Simulation summary

r²SCAN+rVV10 predicts that Li2SnSe3 [Cc, No. 9] has a magnetic moment of 0.00 μB/atom.